| Formula | Space group | Case | Functional | Bulk modulus B [GPa] |
|---|---|---|---|---|
| CuGaSnSe$_{4}$ | I$\bar{4}$, No. 82 | - | r2SCAN+rVV10 | 43 |
| Hg3Au2S4 | Pban | - | r2SCAN+rVV10 | 33 |
| ReTeS | F$\bar{4}$3m, No. 216 | - | r2SCAN | 80 |
| RaLu$_{2}$O$_{4}$ | Fd$\bar{3}$m, No. 227 | - | r2SCAN+rVV10 | 120 |
| Y$_{5}$Rh$_{9}$Al$_{2}$B$_{2}$ | R$\bar{3}$m, No. 166 | - | r2SCAN | 158 |
| Os$_{3}$Ir$_{2}$Cu$_{3}$ | P$\bar{6}$m2, No. 187 | - | r2SCAN | 279 |
| V$_{5}$Al$_{2}$C$_{3}$ | R$\bar{3}$m, No. 166 | - | r2SCAN | 200 |
| TiMoReB$_{6}$ | R3m, No. 160 | no spin | r2SCAN | 305 |